Computed values

- TiSi2 (space group Fddd), Fe migration by the interstitial mechanism, axes a < b < c: optB86b-vdW on r2SCAN geometries magnetic moment of Fe at the transition state 0.99 μ_B
- Ir (iridium) (space group Fm-3m), Fe_Ir at the (111) CTB: DFT (r2SCAN) local magnetic moment on Fe in the site adjacent to the fault plane 3.17 μ_B, magnetic moment of Fe far from the fault 3.16 μ_B